DFT results

We ran rev-vdW-DF2//r2SCAN+rVV10 on the reaction NH2* + APTES → C9H22NO3Si* + NH3 (APTES = (3-aminopropyl)triethoxysilane) on amorphous Si3N4, surface groups: 4.3 NH2/nm² + 4.3 NH/nm² (cell footprint 1.16 nm²) (remark: not checked against measurements; its edge-sharing tetrahedra may be unusually reactive; one patch of a glass that a learned potential made; the slab has a lower form) and found that its reaction energy with the products still adsorbed, referenced to the separated reactants is -1.18 eV, its net reaction energy with reactants and products at infinite separation is -0.72 eV and its by-product desorption energy is 0.46 eV.

We ran r2SCAN + T-matrix and Boltzmann transport on the Zn interstitial (Zn_i) in wurtzite GaN (charge state +2, free-carrier scattering neglected, defect concentration 1 × 10²⁰ cm⁻³, directionally averaged) (remark: this method missed its lab check on dopants that give free carriers; the defect's scattering is probably a little low) and found that its κph at room temperature for a 20 nm phonon-boundary scattering length is 14.2 W/m-K, its κph at room temperature for a 100 nm phonon-boundary scattering length is 28.0 W/m-K and its κph at room temperature for a 1000 nm phonon-boundary scattering length is 51.4 W/m-K.

We ran r2SCAN meta-GGA on an In atom (bonded to 5 O; 3.98 Å from the defect) at an O vacancy holding two H (charge +2; as one H on metal and a hydroxyl; the missing O was bonded to 3 In; nearest metals In at 1.8 Å, In at 2.5 Å, In at 2.7 Å, Zn at 3.3 Å and In at 3.5 Å) in amorphous oxide with a metal composition of In:Ga:Zn = 3:1:1 (remark: not checked against measurements; a learned potential made the glass; without the cell's charged background, about 0.2 eV higher per unit of positive charge; with the core hole its sign may differ) and found that its initial-state In 1s core-level shift (CLS) from the mean In binding energy in the defect-free film is -0.11 eV and its defect-induced initial-state shift in the In 1s binding energy of the same atom is 0.07 eV.

We ran LC-ωPBE-D3(BJ)/SMD//B3LYP-D4 on the aqueous cleavage of the Si-O bond of Si(CH3)(OH)2-OSiH3 (a cluster model of a low-k organosilicate) by H3PO4 with H3O⁺ (3 further explicit waters, etchant at 1 mol/L, its parts already together, an alternative to the lowest path found, direct path with no adduct) (remark: this method missed its lab check) and found that its activation free energy at 25 °C (largest rise from the reactants or any earlier minimum) is 68.8 kJ/mol.